## La2ScAlO6 (space group R-3)
GGA-PBEsol results
mean electronic relative permittivity: 4.974
long-wavelength refractive index (mean over directions): 2.230
birefringence (extraordinary less ordinary index): -0.070

## Sr2N (space group R-3m), (11-20) surface, 5.7 Å film
GGA-PBEsol results
work function: 2.3 eV

## GeSi7 (space group Pm)
MACE-MPA-0 (machine-learned potential) results
energy of formation: 0.0 eV per atom

## GeSi11 (space group Pmm2), neutral Si vacancy (site 6 of 7), 24-atom cell
rSCAN results
calculated gap between filled and empty levels: 0.000 eV

## SnGeSi4(11-20) slab (space group P3m1), 4.0 Å thick hydrogen-passivated film
r²SCAN results
surface energy relative to the bulk and H2 molecules: 0.151 J/m²

## H4FeMnO4 (space group P2/m)
rVV10 results
remark: not the ground state
volume: 9 Å³ per atom

## Zn5S3Se2(11-20) slab (space group R3m), 7.7 Å thick
LDA results
electron affinity: 3.5 eV

## Sn2VNbO8 (space group Immm)
r²SCAN results
remark: doubtful: the cell and its end members may not have kept one structure
energy of mixing from VSn3O8 and Nb3VO8 in the Immm structure: -40.59 meV/atom